Computed values

formula	symmetry	functional	result
HfTaGaC	No. 164	r2SCAN	mean density of states in a window of roughly ±0.2 eV centred on E<sub>F</sub> 0.279 states/eV per atom
Mg3AlGaS6	R3m	r2SCAN+D4	hole eff. mass (directional harmonic avg.) 0.877 m_e